Computed values

Calculations on Ru4CoNi5 (space group P2/m, monoclinic) with DFT (r2SCAN) (remark: doubtful) yield a formation energy of 0.15 eV/atom.
With hybrid DFT (HSE06), we obtain for Ti5CuAl4 (space group P4/mmm, tetragonal) (remark: doubtful: it includes the strain energy of another functional's geometry) a formation energy of -0.36 eV/atom.
Calculations on CaPN (space group P2_1/m, monoclinic) with DFT (r2SCAN) yield a formation energy of -1.03 eV/atom.
With hybrid DFT (HSE06), we obtain for In2AlP2Sb (space group P-3m1, trigonal) (remark: doubtful: it includes the strain energy of another functional's geometry) a formation energy of -0.09 eV/atom.
With DFT (PBEsol), we obtain for MgScS2 (space group R-3m, rhombohedral) a formation energy of -1.68 eV/atom.
Calculations on LaCuOSe (space group P4/nmm, tetragonal) with DFT (PBEsol) yield a formation energy of -2.07 eV/atom.
Calculations on K2YBiSe2S2 (space group P2/m, monoclinic) with r2SCAN+D3(BJ)-ATM (remark: doubtful: it includes the strain energy of another functional's geometry) yield a formation energy of -1.57 eV/atom.
Calculations on PbSiO4 (space group P2/c) with rVV10 (remark: doubtful: it includes the strain energy of another functional's geometry) yield a formation energy of -1.78 eV/atom.